| formula | space group | system | method | result |
|---|---|---|---|---|
| Rb3SeS2 | #189 | - | r2SCAN+rVV10 | D_calc 3.13 g cm⁻³; signed distance to the hull of all other phases (positive above) 11 meV per atom; cohesive energy (E_coh) 2.99 eV atom⁻¹ |
| La3Ag3Al2 | #25 | - | r2SCAN meta-GGA | D_calc 6.52 g cm⁻³; signed distance to the hull of all other phases (positive above) 10 meV per atom; cohesive energy (E_coh) 3.83 eV atom⁻¹; DOS at the Fermi level 0.62 per eV per atom |
| CoAl2 | P-62m | no spin | r2SCAN meta-GGA | D_calc 4.90 g cm⁻³; cohesive energy (E_coh) 4.30 eV atom⁻¹; DOS at the Fermi level 0.312 per eV per atom |
| Hf2SnO6 | Pca21 | - | r2SCAN+rVV10 | D_calc 8.77 g cm⁻³; signed distance to the hull of all other phases (positive above) 29 meV per atom; cohesive energy (E_coh) 6.97 eV atom⁻¹ |
| Mo3N4 | #60 | - | r2SCAN+rVV10 | D_calc 7.56 g cm⁻³; signed distance to the hull of all other phases (positive above) 10 meV per atom; cohesive energy (E_coh) 5.93 eV atom⁻¹; DOS at the Fermi level 0.01 per eV per atom |
| In4WO5 | #82 | - | r2SCAN meta-GGA | D_calc 6.09 g cm⁻³; signed distance to the hull of all other phases (positive above) 132 meV per atom; cohesive energy (E_coh) 4.61 eV atom⁻¹ |
| Ba2CuTaTe5 | Pm | - | r2SCAN meta-GGA | D_calc 5.58 g cm⁻³; signed distance to the hull of all other phases (positive above) 111 meV per atom; cohesive energy (E_coh) 4.06 eV atom⁻¹; DOS at the Fermi level 0.18 per eV per atom |
| CuAlSnF7 | #129 | - | r2SCAN+rVV10 | D_calc 3.63 g cm⁻³; signed distance to the hull of all other phases (positive above) 212 meV per atom; cohesive energy (E_coh) 4.45 eV atom⁻¹ |
| Y2MoN4 | Fd-3m | - | r2SCAN meta-GGA | D_calc 5.53 g cm⁻³; signed distance to the hull of all other phases (positive above) 161 meV per atom; cohesive energy (E_coh) 5.91 eV atom⁻¹ |
| Cs3SiH3I2 | P3m1 | - | r2SCAN meta-GGA | D_calc 3.81 g cm⁻³; signed distance to the hull of all other phases (positive above) 42 meV per atom; cohesive energy (E_coh) 2.70 eV atom⁻¹ |
| Ga8Si | #74 | - | r2SCAN meta-GGA | D_calc 5.63 g cm⁻³; signed distance to the hull of all other phases (positive above) 42 meV per atom; cohesive energy (E_coh) 3.00 eV atom⁻¹; DOS at the Fermi level 0.12 per eV per atom |
| CaZnSnN2 | #129 | - | r2SCAN meta-GGA | D_calc 4.64 g cm⁻³; signed distance to the hull of all other phases (positive above) 246 meV per atom; cohesive energy (E_coh) 3.55 eV atom⁻¹; DOS at the Fermi level 0.41 per eV per atom |